Calculations on a Pt_Ge center in α-quartz germania (#152) (at the chemical-potential limit giving the lowest formation energy, Δμ(Pt) = 0 eV, Δμ(Ge) = -3.08 eV (elemental references)) with r²SCAN with HSE06 band edges (remark: not checked against measurements) yield a formation energy (charge +2, Fermi level at VBM) of 0.67 eV, a formation energy (charge +1, Fermi level at VBM) of 1.75 eV, a formation energy (charge 0, Fermi level at VBM) of 3.81 eV, a formation energy (charge -1, Fermi level at VBM) of 7.46 eV, a formation energy (charge -2, Fermi level at VBM) of 12.41 eV and a formation energy with the Fermi level at midgap of 3.81 eV. With HSE06 on r²SCAN geometries, we obtain for a Zn atom (bonded to 4 O at 1.93 to 2.01 Å) in amorphous gallium-zinc oxide (1:5 Ga:Zn) (pristine structure from quench run 7) (remark: such values missed their lab check; a learned potential made the glass) a nuclear quadrupole coupling constant C_Q of ⁶⁷Zn of 27.6 MHz. Calculations on Ta_Zr–Cl_O in baddeleyite (zirconium dioxide) (charge 0, spin 1, on the O site with 3 Zr at a mean 2.09 Å, about C1 symmetry, nucleus: O with 3 Zr at 2.15 to 2.21 Å and 1 Ta at 2.16 Å, 2.16 Å from the atom with the most spin) with hybrid DFT (HSE06) yield a smallest-magnitude principal value of the ¹⁷O hyperfine tensor of -0.89 MHz, a ¹⁷O A-tensor eigenvalue of intermediate magnitude of 4.64 MHz, an oxygen-17 hyperfine interaction tensor eigenvalue farthest from zero of -4.82 MHz and a core correction A1c to the ¹⁷O Fermi-contact hyperfine coupling of 2.01 MHz. Calculations on an N atom (bonded to H and 2 C, and to Co of the surface) of intact adsorbed HNMe2 on bare Co(0001) surface (adsorption density 1.19 nm⁻²) with r²SCAN on r²SCAN+rVV10 geometries yield a ground-state Bader charge of N of -1.14 e, a q_Bader(N) with the core hole (hole charge included) of -1.21 e and a change in adsorbate Bader electron population from the ground state to the core-hole state (overestimates electron transfer) of 0.40. With DFT (r2SCAN), we obtain for an O atom (bonded to 3 In and 1 Ga; 3.37 Å from the defect) at an O vacancy (charge +2; the missing O was bonded to 3 In; nearest metals In at 2.3 Å, In at 2.4 Å, In at 2.8 Å, In at 3.6 Å and In at 3.6 Å) in amorphous 4:1:1 indium-gallium-zinc oxide (remark: not checked against measurements; a learned potential made the glass; includes a lasting rearrangement of the glass; without the cell's charged background, about 0.2 eV higher per unit of positive charge; with the core hole its sign may differ) an initial-state contribution to the O 1s binding energy shift from the average over O atoms in the defect-free film of 0.37 eV and a defect-induced initial-state shift in the O 1s binding energy of the same atom of 0.12 eV. With G0W0@ωB97X-D3(BJ)//ωB97X-D3(BJ), we obtain for gaseous SbH2(OEt) (name: ethoxodihydridoantimony) (remark: not checked against measurements) an ionisation energy of occupied level 2, counted from the highest, degenerate levels grouped of 10.3 eV, an ionisation energy of occupied level 3, counted from the highest, degenerate levels grouped of 11.1 eV, an ionisation energy of occupied level 4, counted from the highest, degenerate levels grouped of 12.2 eV, an ionisation energy of occupied level 5, counted from the highest, degenerate levels grouped of 13.5 eV, an ionisation energy of occupied level 6, counted from the highest, degenerate levels grouped of 13.5 eV and an ionisation energy of occupied level 7, counted from the highest, degenerate levels grouped of 14.1 eV. Calculations on an O atom (bonded to C) of intact adsorbed CO2 on fluorinated monoclinic HfO2(001), with 7.6 bridging F per nm² (coverage 0.95 per nm²) with PBEsol ΔSCF on r²SCAN+rVV10 geometries (remark: not checked against measurements; one of several forms of this termination; the surface is metastable, as it has a lower form; less sure, as electrons probably drifted into a level that the hole pulls down) yield an O 1s core-level shift (CLS) from the line of O bound to C in gas-phase CO2 of -0.53 eV. Calculations on the encounter complex in the gas-phase silyl-transfer reaction between NiCl2 and Si2Cl6 yielding Ni(SiCl3)Cl and SiCl4 (spin triplet) with ωB97M-V//ωB97X-D3(BJ) (remark: not checked against measurements) yield an enthalpy at 298 K with respect to the infinitely separated reactants of -40.0 kJ/mol. Calculations on Au on Ga's site in β-Ga2O3 (C2/m) (charge +1, spin 1/2, on the Ga site with 6 O at a mean 2.00 Å, about C1 symmetry, nucleus: Ga with 6 O at 1.91 to 2.15 Å, 3.13 Å from the atom with the most spin) with r²SCAN on HSE06 geometries (remark: the isotropic part lacks core polarization; in a test radical the isotropic part was over 25% off the all-electron value) yield a Fermi contact term for ⁶⁹Ga of -36.9 MHz and a Ga-69 dipolar hyperfine constant A_dip (A∥ = A_iso + 2A_dip) of 0.83 MHz. With HSE06 on r²SCAN geometries, we obtain for amorphous In-Ga oxide (In:Ga = 3:1) (defect-free) (remark: such values missed their lab check; a learned potential made the glass) an average magnitude of the ¹⁷O quadrupole coupling constant C_Q (mean of 8 melt-quenched structures) of 3.62 MHz, a ¹⁷O ⟨abs(C_Q)⟩ (min over 8 quenched cells) of 3.27 MHz, a largest site-averaged ¹⁷O C_Q magnitude among 8 quenched models of 3.85 MHz, a 1σ spread of the average magnitude of the ¹⁷O nuclear quadrupole coupling constant (C_Q) over 8 quenched structures of 0.19 MHz, an average magnitude of the ⁷¹Ga quadrupole coupling constant C_Q, mean of 8 quenched samples of 16.8 MHz and an average magnitude of the ⁷¹Ga quadrupole coupling constant C_Q, minimum of 8 quenched samples of 15.0 MHz. With r²SCAN+rVV10, we obtain for the band of the O-H stretch of hydrogen-bonded OH bonded to Si (mixed with the antisymmetric C-H stretch of CH3 bonded to N; C-H stretch of CH3 bonded to N; the lower in wavenumber of 2 such; one mode per cell) at the reacting site before the step O-Mo(NMe2)3* → O-MoH(NMe2)2* + MeN=CH2 (earlier: Mo(NMe2)4 binds at O-H and loses NMe2 as HNMe2) on α-cristobalite SiO2(101) with 4.9 single silanols per nm² (1.6 nm² cell) (remark: such values missed their lab check in r2SCAN+rVV10) a ν̃_harm of 3014 cm-1 and a harmonic wavenumber with deuterium substituted for hydrogen of 2208 cm-1. With HSE06 on r²SCAN geometries, we obtain for an O atom (bonded to 2 In and 3 Zn at 2.00 to 2.49 Å) in amorphous indium-zinc oxide (1:2 In:Zn) (pristine structure from quench run 3) (remark: such values missed their lab check; a learned potential made the glass) a C_Q (e²qQ/h) of ¹⁷O of 3.30 MHz.